Calculated properties

Sn2SiGe5 (Ima2) / GFN1-xTB (tight binding) / energy of mixing from Sn3Ge5 and Si3Ge5 in the Amm2 structure 8.730 meV/atom